DFT results

[optB88-vdW] rhombohedral NiPbCl6 (R-3): bulk modulus = 34 GPa